Calculated properties

We ran r2SCAN meta-GGA on a Zr₅Sb₃N(112̄2) slab in P6₃/mcm, hexagonal and found that its γ_surf is 1.06 J/m2.
We ran r2SCAN+rVV10 on an Ag₂CdSiTe₂Se₂(1 0 0) slab in C2, monoclinic (remark: may be polar) and found that its γ_surf is 0.80 J/m2.
When a Li₃LaPd₂(1 0 1̄) slab in C2/m, monoclinic is calculated with r2SCAN meta-GGA, the γ_surf is 0.70 J/m2.
When the (015) surface of V5GaC2 in Immm is calculated with r2SCAN meta-GGA, the γ_surf is 2.82 J/m2.
When a FeZn(1 0 1) slab in P4/mmm, tetragonal is calculated with r2SCAN meta-GGA, the γ_surf is 1.74 J/m2.
We ran r2SCAN meta-GGA on a TaFeAs(1 1 0) slab in Pnma, orthorhombic and found that its γ_surf is 1.51 J/m2.
When the (110) surface of Cu3NbTe2S2 in Cmm2 is calculated with r2SCAN meta-GGA, the γ_surf is 0.42 J/m2.
We ran r2SCAN meta-GGA on an α-Sc(101̄0) slab and found that its γ_surf is 1.37 J/m2.
We ran r2SCAN meta-GGA on the (20-1) surface of In3Ga5O12 in Cm and found that its γ_surf is 0.94 J/m2.
We ran r2SCAN meta-GGA on the (11-20) surface of Bi3AsTe6 in R3m and found that its γ_surf is 0.38 J/m2.
When the (120) surface of Ti4MoTe4 in I4/m is calculated with DFT (PBEsol), the γ_surf is 0.57 J/m2.
When a β-NiGa(1 1 0) slab (treated as non-magnetic) is calculated with DFT-LDA, the γ_surf is 1.39 J/m2.